We ran PET-OMAD-S (machine-learned potential) on tetragonal BaSrMg2Si2 (P4mm) and found that its formation energy is -0.41 eV per atom.

We ran PET-OMAD-S (machine-learned potential) on orthorhombic Ca2Ga4SnGe (Cmmm) and found that its shear modulus (Hill average) is 28.61 GPa, its Young's modulus (Hill average) is 72.40 GPa, its Poisson's ratio (Hill average) is 0.265, its longitudinal speed of sound in a polycrystal is 3.994 km/s, its transverse speed of sound in a polycrystal is 2.257 km/s and its elastic Debye temperature is 273.8 K.

When monoclinic AgPtCu2 (P2/c) (superlattice with a 4 + 4 repeat) is calculated with DFT-r2SCAN, the density of states within about 0.4 eV of the Fermi level is 0.329 states/eV per atom.

We ran MS-B86bl on Ir4Rh (I4/m) and found that its density of states within about 0.4 eV of the Fermi level is 1.003 states/eV per atom.

We ran DFT-PBEsol on orthorhombic TaTiRu2 (Pmma) (superlattice with a 1 + 1 repeat) and found that its density of states within about 0.4 eV of the Fermi level is 0.712 states/eV per atom.

When trigonal NbMoSe4 (P3m1) (superlattice with a 3 + 3 repeat) is calculated with rev-vdW-DF2, the formation energy is -0.77 eV per atom.

We ran RPA@r2SCAN on tetragonal Co2ZrSi2 (I4/mmm) and found that its formation energy is -0.70 eV per atom.

When monoclinic CrTi2HfN4 (Cm) is calculated with DFT-PBEsol, the density of states within about 0.4 eV of the Fermi level is 0.305 states/eV per atom, the spin polarisation near the Fermi level is -25.38 % and the largest spin moment on one atom is 1.155 μB.

When trigonal ZrVTe4 (P-3m1) (superlattice with a 1 + 1 repeat) is calculated with r2SCAN+D3(BJ), the formation energy is -0.72 eV per atom.

We ran DFT-HSE06 on tetragonal MgZnPb2Bi4 (P4/mmm) (superlattice with a 1 + 1 repeat) and found that its density of states within about 0.4 eV of the Fermi level is 0.454 states/eV per atom.

We ran DFT-r2SCAN on orthorhombic LaYOs4 (Pmma) (superlattice with a 2 + 2 repeat) and found that its bulk modulus is 197 GPa.

We ran GFN1-xTB (tight binding) on rhombohedral NbMoS4 (R-3m) (superlattice with a 1 + 1 repeat) (remark: doubtful: it relaxed to a cell whose proportions differ from the given one's by over 8%) and found that its volume is 17.1 Å³ per atom.

We ran DFT-PBEsol on Mg2Sn2SbPAs2 (P1) (1 + 1 superlattice) and found that its volume is 28.3 Å³ per atom.

We ran MACE-MPA-0 (machine-learned potential) on orthorhombic Ti4CrMoCo2 (Pmma) (superlattice with a 2 + 2 repeat) and found that its volume is 14.0 Å³ per atom.

We ran DFT-r2SCAN on triclinic Zn2Sn2PBi2Sb (P1) and found that its calculated band gap is 0.00 eV.

When tetragonal EuLiTeF (P4/nmm) is calculated with mBEEF, the magnetic moment is 1.75 μB per atom.

When tetragonal Sr2Y2O4IBr (P4mm) (superlattice with a 1 + 1 repeat) is calculated with DFT-HSE06, the density is 4.675 g/cm³, the mean distance to the nearest neighbour is 2.518 Å, the lattice constant a is 4.074 Å, the lattice constant c is 13.35 Å, the mean distance from I to its 22 nearest neighbours is 3.947 Å and the mean distance from Br to its 22 nearest neighbours is 3.858 Å.

We ran PET-OMat-S (machine-learned potential) on tetragonal Mn2PtNi3 (P4/mmm) and found that its elastic constant C11 is 176.6 GPa, its elastic constant C12 is 218.1 GPa, its elastic constant C13 is 176.1 GPa, its elastic constant C33 is 203.9 GPa, its elastic constant C44 is 100.4 GPa and its highest zone-centre vibration of the computed cell is 244.1 cm⁻¹.

We ran DFT (LDA) on 2H-TaS2 (P63/mmc) and found that its density of states within about 0.4 eV of the Fermi level is 0.648 states/eV per atom.

When tetragonal Zr2Nb2AlGa (P4mm) (superlattice with a 1 + 1 repeat) is calculated with DFT (LDA) (remark: doubtful: it includes the strain energy of another functional's geometry), the formation energy is -0.37 eV per atom.

We ran SCAN on orthorhombic ZrTiGe4 (F222) (superlattice with a 1 + 1 repeat) and found that its density of states within about 0.4 eV of the Fermi level is 0.354 states/eV per atom.

When tetragonal Sr2AlInBi4 (P4/mmm) (superlattice with a 1 + 1 repeat) is calculated with PET-MAD-S 1.6 (machine-learned potential), the shear modulus (Hill average) is 11.61 GPa, the Young's modulus (Hill average) is 31.65 GPa, the elastic constant C11 is 56.61 GPa, the elastic constant C12 is 28.70 GPa, the elastic constant C13 is 30.41 GPa and the elastic constant C33 is 53.40 GPa.

When BaCu3Si (P4/nmm) is calculated with DFT-PBEsol, the formation energy is -0.14 eV per atom.

We ran revPBE0 on orthorhombic ZrGeO4 (Cmmm) and found that its calculated band gap is 3.93 eV.

When PdTeSe (P3m1) (3 + 3 superlattice) is calculated with mBEEF, the density of states within about 0.4 eV of the Fermi level is 0.455 states/eV per atom.

When monoclinic LaScZr2P4 (P2/m) (superlattice with a 1 + 1 repeat) is calculated with DFT-PBEsol, the formation energy is -1.47 eV per atom.

When CdHgS2 (R-3m) is calculated with DFT-HSE06, the volume is 20.6 Å³ per atom.

When tetragonal TiCo2Pt (P4/mmm) is calculated with BEEF-vdW, the volume is 13.1 Å³ per atom.

When TiGeO4 (P21) (2 + 2 superlattice) is calculated with DFT-r2SCAN (remark: doubtful), the electron effective mass is 2.74 electron masses.

When tetragonal TaZrInGa (P4mm) is calculated with rMS-RPBEl, the density of states within about 0.4 eV of the Fermi level is 0.477 states/eV per atom.

We ran WC on tetragonal Ca2GeSiN4 (I-4) and found that its electron effective mass is 0.36 electron masses.

We ran DFT (LDA) on monoclinic HfSnS4 (C2/m) and found that its density of states within about 0.4 eV of the Fermi level is 0.175 states/eV per atom.